Calculated properties

Within rev-vdW-DF2, Rh(111) with adsorbed CH3N(C)CH2 is found to have a net Bader charge of the adsorbate of -0.27 e, an adsorption-induced work function change at a coverage of one adsorbate per 1.01 nm² of -0.94 eV and a highest harmonic vibrational frequency of the adsorbate of 3045 cm-1.

the aqueous conversion of [Mg(C2O4)(H2O)4] (octahedral, singlet, ligand bound by 2 carboxyl O) to [Mg(C2O4)(H2O)3] (trigonal bipyramidal, singlet, ligand bound by 2 carboxyl O) (balanced by liquid water; ligand, in any protonation state: oxalate) was studied in r2SCAN-D4/SMD//B3LYP-D4 with no outer waters (remark: not checked against measurements), where its ΔG° at 25 °C equals 14.9 kJ mol⁻¹.

Within RPBE at r2SCAN's lattice, a H interstitial defect complexed with Cl substituting for C in 4H-SiC (4H polytype, charge +2, Cs symmetry, local vibrational mode: the 3rd highest of 3, a bend or wag of H across its bond to Si) (remark: the structure may be metastable in r2SCAN) is found to have a harmonic frequency of 1250 cm-1.

Within ωB97M-V//ωB97X-D3(BJ), the gas-phase ion-pair dissociation e⁻ + BOF → BO⁺ + F⁻ + e⁻ (remark: not checked against measurements) is found to have a thermochemical threshold at 0 K of 16.61 eV.

The reaction N-H* + Ru(chd)(CO)3 → N-Ru(CO)3(chd·H)* (with further changes of bonds; Ru(chd)(CO)3 = tricarbonyl(1,3-cyclohexadiene)ruthenium) on NH2/NH3-terminated AlN(0001), with NH2 on 3/4 and NH3 on 1/4 of the topmost Al atoms (1.00 nm² periodic slab model) was studied in rev-vdW-DF2//r2SCAN+rVV10 (remark: r2SCAN+rVV10 missed its lab check on barriers; the polar slab has an unscreened field), where its transition-state energy relative to the adsorbed state equals 2.61 eV and its ETS − E(separated reactants) equals 2.10 eV.

An O atom (bonded to 2 In and 1 Ga; 3.91 Å from the defect) at interstitial H (charge -1; as H on metal; nearest metals In at 1.9 Å, In at 2.0 Å, In at 2.2 Å, Zn at 2.9 Å and Ga at 3.2 Å) in a-InGaZnO (In:Ga:Zn = 2:2:1) was studied in HSE06 on r2SCAN geometries (remark: such values missed their lab check; a learned potential made the glass; usually not the lowest form at this charge), where its C_Q (e²qQ/h) of ¹⁷O equals 6.36 MHz.

the reaction Cu(iPr-amd)* + H* → Cu* + HiPr-amd* on Al-terminated θ-CuAl2(001) (HiPr-amd: N,N'-diisopropylacetamidine, iPr-amd: N,N'-diisopropylacetamidinate) was studied in r2SCAN+rVV10//rev-vdW-DF2 (remark: this method puts whole depositions too far uphill; the surface itself rearranges), where its surface reaction energy ΔE, each adsorbate in its own cell equals -0.15 eV.

Nitrogen trapped by the titanium vacancy in TiSi in Pnma, #62 (N adjacent to 2 Si and 3 Ti) was studied in r²SCAN (remark: rough, from a coarse k-mesh), where its relaxation volume ΔV_rel equals -1.7 Å³.

Within r2SCAN+rVV10, w-Al0.67Sc0.33N:Ga with Ga at 8.33% of cation sites (film orientation (0001), biaxial strain +3%, one Al28Sc16Ga4N48 SQS, switching path: uniform, via layered hexagonal) is found to have a Ps along c (ΔP/2) of 88.0 μC/cm², an average anion displacement during polarization switching, measured against the cations of 0.821 Å and a path-averaged dynamical charge of the anion of -3.15 e.

Within B2GP-PLYP-D3(BJ)//ωB97X-D3(BJ), the gas-phase dissociation Sn(O)Me → SnMe + O (remark: not checked against measurements) is found to have a bond dissociation energy at 0 K of 3.49 eV.

Within HSE06 on r2SCAN geometries, an O atom (of a hydroxyl; neighbours Zn at 1.97 Å (which has 4 O), In at 2.22 Å (5 O), In at 2.46 Å (3 O); H at 0.975 Å; 0.97 Å from the defect) at interstitial H (charge -1; as a hydroxyl; nearest metals Zn at 2.5 Å, In at 2.5 Å, In at 2.6 Å, Zn at 2.6 Å and In at 3.6 Å) in amorphous InGaZnO4 of low density (5.24 g/cm³) (remark: such values missed their lab check; a learned potential made the glass; metals trap two of the electrons, and in HSE06 such forms are almost never as stable as charge +1; includes a lasting rearrangement of the glass) is found to have a C_Q (e²qQ/h) of ¹⁷O of -5.08 MHz and an asymmetry parameter η of the electric field gradient tensor of 0.85.

interstitial H in amorphous In-Ga-Zn oxide (In:Ga:Zn = 3:1:2) (168-atom sample no. 3) was studied in r²SCAN (remark: a learned potential made the glass; the activation energy is too high, to judge by measurements; corrected for the glass's own relaxation), where its effective long-range hopping barrier with the deepest site as energy zero, charge +1 equals 1.35 eV.

Within r2SCAN-D4/SMD//B3LYP-D4, the aqueous-phase hydrolysis of the Ga-N linkage by H3O⁺ in the Ga(OH)2(H2O)-NHGa(OH)2(H2O) cluster representing GaN (3 additional explicit water molecules, 1 M etchant, hydrolysis) (remark: this method missed its lab check; the metal has fewer neighbors than in many solids, so may react far more easily than its film; the metal may hold too few waters; ωB97M-V's barriers on metals are below measured ones; forms with a further bridge, which can be much lower, were left out) is found to have a Gibbs free energy of activation ΔG‡ at 25 °C for the greatest climb from the reactants or any previously reached minimum of 64.3 kJ mol⁻¹ and a log₁₀(k_TST/s⁻¹) per bond (25 °C, [etchant] = 1 M) of 1.5.

Within RPBE//r2SCAN+rVV10, the removal of one surface atom as SiF2(g) on F-adsorbed Si(100) (θ = 8.5 F/nm², clean starting surface: p(2×2), buckled dimers) (in-plane supercell area: 1.18 nm2) (remark: not checked against measurements; a rebuilt layer, which a real surface needn't reach; an upper bound) is found to have a lowest removal energy found among the sites, with any ligands supplied by the surface of 1.95 eV.

O-deficient site (V_O) with added F close to the a-Al2O3/a-InGaZn4O7 interface (z = 0.7 Å into amorphous Al2O3, with z = 0 at interface 1) was studied in HISS (remark: one site in one model; includes a wider rearrangement of the stack; a lower structure may be missing; not checked against measurements), where its binding energy Eb referenced to an isolated F atom, positive for a bound state, for the Fermi level at the valence band maximum of amorphous InGaZn4O7 equals 2.43 eV, its energy released on binding a free F atom, with the Fermi level at mid-gap of amorphous InGaZn4O7 equals 4.13 eV and its energy required to remove the F atom to a free atom, with the Fermi level at the CBM of amorphous InGaZn4O7 equals 5.83 eV.

GaAs in F-43m (in hydrostatic tension) was studied in r²SCAN, where its relative volume change at 12% mean linear strain equals 40.5 %, its relative volume change at 14% mean linear strain equals 48.2 %, its relative volume change at 16% mean linear strain equals 56.1 % and its relative volume change at 18% mean linear strain equals 64.3 %.